{"formula": "antiferrodistortive STO", "case": "titanium vacancy, charge -3, spin 1/2, about C1 symmetry, nucleus: O with 2 Ti at 1.90 to 2.06 Å and 3 Sr at 2.68 to 2.83 Å, 5.12 Å from the atom with the most spin", "xc": "DD-PBE0 on HSE06 geometries", "remark": "this charge is never the stable one; some of the distortion may be the host's own", "isotropic ¹⁷O hyperfine coupling a [MHz]": -3.17, "axial ¹⁷O hyperfine coupling b (A∥ = a + 2b) [MHz]": -3.68, "quadrupole coupling eQVzz/h of ¹⁷O [MHz]": -0.92, "net spin on the atom (in its Voronoi cell) [electrons]": 0.022}
{"formula": "low-density amorphous InGaZnO4 (5.53 g/cm³)", "case": "O atom (bonded to 2 Ga and 1 Zn; 2.42 Å from the defect) at an O vacancy (charge 0; the missing O was bonded to 1 Ga and 2 Zn; nearest metals Ga at 1.4 Å, Zn at 1.8 Å, Ga at 2.9 Å, Zn at 3.1 Å and Ga at 3.8 Å)", "xc": "HSE06 on r2SCAN geometries", "remark": "such values missed their lab check; a learned potential made the glass", "quadrupole coupling C_Q of ¹⁷O [MHz]": 4.38}
{"formula": "α-Al2O3 (0001) (hydroxylated, bridging OH: 15.3 nm⁻²)", "case": "Cl atom (in AlCl2; bonded to Al; accepting an H bond from O; one of 2 alike) of the adsorbed product of the step O-H* + AlCl3 → O-AlCl2* + HCl, adsorbed at an areal density of 0.73/nm²", "xc": "r2SCAN ΔSCF on r2SCAN+rVV10 geometries", "remark": "its lab check passed, but had no case like this; the product may have lower forms", "core-level Cl 2p3/2 binding energy (from the vacuum level of the adsorbate-free surface, calibrated to one measured line) [eV]": 202.37}
{"formula": "acetylacetone (enol) adsorbed on bare Ru(0001)", "case": "coverage 0.99 per nm², intact", "xc": "r2SCAN+rVV10", "remark": "this method missed its lab check", "adsorption energy (negative if bound) [eV]": -2.15}
{"formula": "the gas-phase reaction TaOF3 → TaOF2 + F", "xc": "ωB97M(2)//PBE0-D3(BJ)", "bond dissociation enthalpy at 298 K [kJ/mol]": 623.9}
{"formula": "Zn-Si co-doped wurtzite AlN with 16.7% Zn and 16.7% Si on the cation sites", "case": "(0001) layer biaxially strained by 0%, one Al32Zn8Si8N48 quasirandom cell, no configurational averaging", "xc": "HSE06 on r2SCAN+rVV10 geometries", "remark": "this method missed its lab check", "calculated band gap (counting any defect levels) [eV]": 3.97}
{"formula": "ferroelectric Pca2_1 Hf0.5Zr0.5O2(001) film sandwiched between Mo(110) electrodes under short-circuit conditions", "case": "8 cation planes thick, ordered alloy, bcc Mo strained to fit the film, abrupt single-domain model, polarization counted from cubic fluorite, polarized from bottom to top, with one O moved from the film's outermost layer into the electrode at the top interface, one per 79 Å², neutral cell, planes counted from the interface that the polarization points away from", "xc": "r2SCAN+rVV10", "remark": "not checked against measurements", "density of states at the Fermi level in cation plane 7 [per eV per cation]": 0.0098, "density of states at the Fermi level in cation plane 8 [per eV per cation]": 0.19}
{"formula": "gaseous NbI", "case": "name: niobium monoiodide", "xc": "B2GP-PLYP-D3(BJ)//ωB97X-D3(BJ)", "remark": "not checked against measurements; a ground state's spin is unsure", "adiabatic electron affinity [eV]": 1.18}
{"formula": "homogeneous gas reaction in which Pt(CH2CHCH2)2 and Al(CH3)3 swap ligands to yield Pt(CH2CHCH2)(CH3) and Al(CH2CHCH2)(CH3)2", "xc": "transition-state theory with Eckart tunneling on ωB97M-V//ωB97X-D3(BJ)", "remark": "not checked against measurements; in ωB97M-V at 300 °C it's limited by the products' separation, so only an upper bound", "log10 of the reaction probability per collision (100 °C, high-pressure limit)": -14.7, "log10 of the reaction probability per collision (200 °C, high-pressure limit)": -11.2, "log10 of the reaction probability per collision (300 °C, high-pressure limit)": -9.1, "log10 of the reaction probability per collision (400 °C, high-pressure limit)": -8.3}
{"formula": "gas-phase protolytic ligand exchange between MoCl4 and (CH3)2NNH2 forming Mo(CH3N(CH3)NH)Cl3 and HCl", "xc": "transition-state theory with Eckart tunneling on ωB97M-V//ωB97X-D3(BJ)", "remark": "this method missed its lab check on rates; overstated, as the saddle lies below the reactants", "log10 of the reaction probability per collision (100 °C, high-pressure limit)": -1.7, "log10 of the reaction probability per collision (200 °C, high-pressure limit)": -2.6, "log10 of the reaction probability per collision (300 °C, high-pressure limit)": -3.1, "log10 of the reaction probability per collision (400 °C, high-pressure limit)": -3.4}
{"formula": "SiOCN (amorphous, 11 at% H, model formula Si40O40N18C10H14)", "case": "reaction Si-C + H2 → Si-H + H-C of one molecule with one Si-C bond, at one 1.93 Å bond picked as typical, with the attacked Si bonded to 1 O, 1 N and 2 C, and the leaving C to 4 Si at angles of 102°, 107° and 113° to the bond, before the molecule comes", "xc": "r2SCAN+rVV10", "remark": "the glass is a bond-switching model", "Bader charge of the attacked Si [e]": 2.89, "Bader charge of the leaving C [e]": -2.77}
{"formula": "the gas-phase dissociation SiF3(NHMe)⁺ → SiF3 + NHMe⁺ (rearranged)", "xc": "ωB97M-V//ωB97X-D3(BJ)", "remark": "not checked against measurements", "dissociation energy at 0 K [eV]": 1.18}
{"formula": "gas-phase reaction Sc(MeCp)3 → Sc(cyclo[C(CH2)CHCHCHCH])(MeCp) + cyclo[C(CH3)CHCH2CHCH]", "xc": "ωB97M-V//PBE0-D3(BJ)", "remark": "this method missed its lab check on main-group barriers; the saddle lies below the separated products; a bond opens before this saddle, over an unknown barrier", "activation enthalpy at 298 K (one step) [kJ/mol]": 191.8}
{"formula": "GaAs", "sg": "F-43m", "case": "under a constant hydrostatic pressure of 4 GPa, in tension along [100], other stresses relaxed, stress and strain counted from the hydrostatic state", "xc": "r²SCAN", "lowest phonon frequency (over a small supercell's wavevectors without the translations, negative if imaginary, at 27.5% tensile strain) [THz]": 1.18}
{"formula": "rutile magnesium fluoride", "case": "interstitial aluminum atom", "xc": "r2SCAN with HSE06 band edges", "remark": "a lower state may be missing; a further charge may be stable", "highest stable charge [e]": 3, "lowest stable charge [e]": 1}
{"formula": "electron-attachment-induced cleavage of vapor-phase MoF2Cl3 into neutral MoFCl3 and the atomic fluorine anion", "xc": "ωB97M-V//ωB97X-D3(BJ)", "remark": "not checked against measurements", "thermochemical threshold energy at 0 K [eV]": 0.08}
{"formula": "free-standing Hf0.5Zr0.5O2 slab (parent phase: monoclinic P21/c, orientation: (111), cation layers: 5)", "case": "alternating Hf and Zr planes, 3 H2O adsorbed per 49 Å² cell on each surface", "xc": "PBEsol on r2SCAN+rVV10 geometries", "remark": "not checked against measurements", "energy relative to the bulk monoclinic (P21/c) phase and free H2O at 0 K [meV per cation]": -7.5}
{"formula": "bare Cu(111)", "case": "reaction C4H9S* → C4H8 + SH* at a full inhibitor layer of butanethiol (bound by BuSH → C4H9S* + ½ H2; 6.1 per nm²), 1.48 nm² cell", "xc": "optB88-vdW//r2SCAN+rVV10", "remark": "r2SCAN+rVV10 missed its lab check on layers' densities and losses", "reaction energy (to the separated products) [eV]": 1.48}
{"formula": "bare Co(0001)", "case": "butanethiol adsorbed, 0.84 nm² cell", "xc": "r2SCAN+rVV10", "shortest distance from the molecule's S to the surface's Co [Å]": 2.20, "net Bader charge of the adsorbed molecule [e]": -0.09}
{"formula": "reaction Ni(Me-amd)2(g) + 2 AlH(CH3)2(g) → Ni(s) + 2 Al(Me-amd)(CH3)2(g) + H2(g)", "case": "Me-amd: N,N'-dimethylacetamidinate", "xc": "CCSD(T) with measured sublimation enthalpies", "reaction enthalpy at 298 K [eV]": -4.60}
{"formula": "the reaction SiN(CH3)2* → N(CH3)2* + Si* on Si-terminated TiSi(210) (axes b < c < a)", "xc": "rev-vdW-DF2", "N-Si distance in the transition state (breaking bond) [Å]": 2.71, "magnitude of the transition state's imaginary frequency (rigid slab) [cm-1]": 145, "net Bader charge on the adsorbate in the transition state [e]": -0.67, "zero-point correction to the forward barrier [eV]": -0.06}
{"formula": "a-In–Ga–Zn–O with cation ratio In:Ga:Zn = 3:2:1", "case": "In atom (bonded to 6 O; 3.69 Å from the defect) at an O vacancy holding two H (charge +2; as one H on metal and a hydroxyl; the missing O was bonded to 2 In and 1 Zn; nearest metals In at 1.9 Å, Zn at 2.3 Å, In at 2.6 Å, Ga at 2.9 Å and Ga at 3.3 Å)", "xc": "r²SCAN", "remark": "such values missed their lab check, which had only other elements; a learned potential made the glass", "quadrupole coupling C_Q of ¹¹⁵In [MHz]": -156, "field-gradient asymmetry η": 0.51}
{"formula": "a-In–Ga–Zn–O with cation ratio In:Ga:Zn = 2:2:1", "case": "In atom (neighbours O at 2.11, 2.12, 2.14, 2.17 and 2.18 Å; nearest metal Zn at 3.13 Å; 3.02 Å from the defect) at interstitial H (charge +1; as a hydroxyl; nearest metals In at 2.5 Å, In at 2.7 Å, In at 2.7 Å, In at 2.7 Å and Zn at 2.7 Å)", "xc": "HSE06 on r2SCAN geometries", "remark": "such values missed their lab check, which had only other elements; a learned potential made the glass; includes a lasting rearrangement of the glass", "quadrupole coupling C_Q of ¹¹⁵In [MHz]": 270, "field-gradient asymmetry η": 0.58}
{"formula": "CN adlayer on Si-terminated MnP-type RhSi(011) (b < a < c)", "case": "A = 1.58 nm²", "xc": "r2SCAN+rVV10//rev-vdW-DF2", "remark": "not checked against measurements; the surface itself rearranges; at best metastable in rev-vdW-DF2", "mean formation energy per adsorbate (11.4 per nm², against CH4(g), NH3(g) and H2(g)) [eV]": 3.42}
{"formula": "pristine C54-TiSi2(001)", "case": "bis(acetylacetonato)dioxomolybdenum adsorbed, supercell area of 1.57 nm²", "xc": "transition-state theory on optB88-vdW//r2SCAN+rVV10", "remark": "not checked against measurements; includes a rearrangement of the surface; the slab has a lower form", "Arrhenius activation energy of molecular desorption (250 °C) [eV]": 4.30, "log10 of the rate constant of molecular desorption in s⁻¹ (150 °C)": -28.8, "log10 of the rate constant of molecular desorption in s⁻¹ (250 °C)": -19.0, "log10 of the rate constant of molecular desorption in s⁻¹ (350 °C)": -12.4, "log10 of the rate constant of molecular desorption in s⁻¹ (450 °C)": -7.6}
{"formula": "vacant O site in amorphous In–Ga oxide (In:Ga = 3:1)", "case": "Fermi level at the conduction band edge, relative to ½O2", "xc": "HISS", "remark": "a learned potential made the glass; not checked against measurements; some of its traps are shallow in r2SCAN, and may ionise in a larger cell", "standard deviation over sites of the formation energy (charge 0) [eV]": 0.45}
{"formula": "2H-tungsten disulfide", "case": "interstitial sodium atom", "xc": "DD-RSH-CAM", "remark": "a lower state may be missing; this method missed its lab check", "highest stable charge [e]": 1, "lowest stable charge [e]": 0.00}
{"formula": "loss of one F atom from adsorbed SiF4 to the Ir(211) surface, leaving SiF3* and F*", "xc": "RPBE//rev-vdW-DF2", "remark": "not checked against measurements", "reaction energy (each species adsorbed separately) [eV]": 0.01}
{"formula": "gas-phase dissociative electron attachment e⁻ + CH2C≡CH → CH2C⁻ + CH", "case": "parent molecule: propargyl radical", "xc": "B2GP-PLYP-D3(BJ)//ωB97X-D3(BJ)", "remark": "not checked against measurements", "thermochemical threshold energy at 0 K [eV]": 6.31}
{"formula": "electron ionization of gaseous SiF(SH) with neutral loss of SiF to leave SH⁺ and 2 free electrons", "xc": "PBE0-D3(BJ)//ωB97X-D3(BJ)", "remark": "not checked against measurements", "thermochemical threshold energy at 0 K [eV]": 14.08}
{"formula": "regular Ga–O bond near the interface between amorphous InGa3Zn2O8 and amorphous HfO2 on top of it", "case": "1.6 Å into the amorphous InGa3Zn2O8 from interface 2, total charge 0, reaction: among the atoms of Ga-O + H2, a step that breaks Ga-O, In-O, In-O, Hf-O, Hf-H and H-H and forms In-H, O-Hf and O-H", "xc": "HISS", "remark": "one path at one site in one model; a more direct path may be much lower; the products have a lower arrangement; not checked against measurements", "reverse barrier [eV]": 0.28}
{"formula": "gaseous AlH2(nPr)", "case": "name: dihydrido(propyl)aluminium", "xc": "PBE0-D3(BJ)//ωB97X-D3(BJ)", "remark": "not checked against measurements", "adiabatic electron affinity [eV]": 0.35, "anion vertical detachment energy [eV]": 0.98}